DFT results

- zinc-blende Si₀.₅Ge₀.₅, -1.6% biaxial strain in the (110) plane: PBE0@PBE calculated E_g^dir 3.240 eV
- SnSiGe2 [I-42d], +1% uniaxial strain along [001]: B3PW91 calculated E_g^dir 1.059 eV